DFT (PBEsol) run on InTaO4 in Cmcm, No. 63, (001) plane strained biaxially by -2.4% finished: mean electron effective mass = 0.56 electron masses